- B4 zinc oxide, Tc substitutional on Zn, charge +3, spin 1, about C3v symmetry, nucleus: Zn with 4 O at 1.90 to 2.24 Å, 3.11 Å from the atom with the most spin, mean of 3 alike: DD-PBE0 on HSE06 geometries (remark: the isotropic part lacks core polarization) isotropic hyperfine coupling constant of ⁶⁷Zn 6.99 MHz, ⁶⁷Zn anisotropic hyperfine constant b (A∥ = a + 2b) 0.38 MHz